First-principles data

At the DFT-PBEsol level, Sb_Te (site 2 of 2) in ordered PbSe0.25Te0.75 (P4/mmm, tetragonal) (with 16.7% antimony) shows a calculated HOMO-LUMO energy gap ΔE_HL of 0.000 eV.